First-principles data

Within HSE06 on r2SCAN geometries, an In atom (neighbours O at 2.04, 2.05, 2.17, 2.35 and 2.52 Å; nearest metal Zn at 3.05 Å; 2.82 Å from the defect) at an O vacancy (charge +1; the missing O was bonded to 3 In and 1 Ga; nearest metals Ga at 2.2 Å, In at 2.3 Å, In at 2.4 Å, In at 2.8 Å and In at 3.0 Å) in low-density amorphous structure of InGaZnO4 at 5.53 grams per cubic centimetre (remark: not checked against measurements; a learned potential made the glass; this method's Ga and In couplings were 30 to 70% too small in two measured radicals; the isotropic part lacks core polarization; this form is never the stable one in HSE06) is found to have a Fermi contact term for ¹¹⁵In of 85.0 MHz, a ¹¹⁵In hyperfine coupling tensor principal component (smallest in magnitude) of 65.0 MHz, a ¹¹⁵In A-tensor principal value (middle by absolute value) of 69.0 MHz and a ¹¹⁵In A-tensor principal value (largest by absolute value) of 121 MHz. an isolated O⁰–Ca⁰ atom pair (lowest electronic state found, unrestricted calculation) was studied in scalar-relativistic r2SCAN, where its ⟨S²⟩ value at R = 1.4 Å equals 0.00 and its ⟨S²⟩ value at R = 1.5 Å equals 0.00.